Q: What does r2SCAN+rVV10 give for the (0001) surface of CaAl2Si2-type BaMg2As2 (space group P-3m1) (ending in half a plane of Ba over As, from the bulk band edges) (remark: The ionisation energy lies outside the usual range, so it may be wrong)?
A: The electron affinity (EA) is 0.23 eV.

Q: What does HSE06 give for trigonal Ge3Te2Se(10-10) surface (space group P3m1) (terminated by half a layer of GeTe over GeTe, from the bulk band edges)?
A: The electron affinity (EA) is 4.07 eV.

Task: estimate the HSE06 result for the (10-11) face of rhombohedral scandium oxide (Sc2O3) (space group R-3c) (terminated by O over Sc, from the bulk band edges).
Answer: electron affinity (EA) 1.34 eV

Q: What does r²SCAN give for cubic Ga8As7P(100) surface (space group F-43m) (terminated by half a layer of Ga over As3P, from the bulk band edges)?
A: The electron affinity (EA) is 3.72 eV.

Task: estimate the r2SCAN+rVV10 result for the (111) face of tetragonal lead tin telluride (Pb3SnTe4) (space group P4/mmm) (terminated by half a layer of SnTe over PbTe, from the bulk band edges).
Answer: electron affinity (EA) 3.78 eV

Q: What does r²SCAN give for the (101) face of tetragonal magnesium nickel oxide (MgNi2O4) (space group I41/a) (terminated by 2 O over Mg, from the bulk band edges)?
A: The electron affinity (EA) is 6.23 eV.

Q: What does r²SCAN give for trigonal CaTiTeO6(0001) surface (space group P312) (terminated by half a layer of Ca over 3 O, from the bulk band edges)?
A: The electron affinity (EA) is 2.63 eV.

Task: estimate the r2SCAN+rVV10 result for the (010) surface of PbSn3Te4 (space group Cmmm) (ending in Sn2Te2 over PbSnTe2, from the bulk band edges).
Answer: electron affinity (EA) 3.87 eV

Q: What does HSE06 give for the (210) surface of La2HfO5 (space group Pnma) (ending in 3 O over 2 O, from the bulk band edges)?
A: The electron affinity (EA) is 1.26 eV.

Task: estimate the HSE06 result for the (11-20) face of rhombohedral magnesium zirconium oxide (MgZrO3) (space group R3c) (terminated by half a layer of O over O, half a layer of O and Mg2Zr2, from the bulk band edges).
Answer: electron affinity (EA) 1.73 eV

Q: What does r²SCAN give for cubic Zn3Sb4O6F6(310) surface (space group I-43m) (terminated by F (out of O2F2) over O (out of O2F2), Sb, Zn2F2, Sb, OF2 (out of O2F2) and ZnO2, from the bulk band edges)?
A: The electron affinity (EA) is 4.24 eV.

Task: estimate the HSE06 result for the (410) face of orthorhombic aluminum vanadium molybdenum oxide (AlVMoO7) (space group Pnma) (terminated by O over O and 2 O, from the bulk band edges).
Answer: electron affinity (EA) 5.17 eV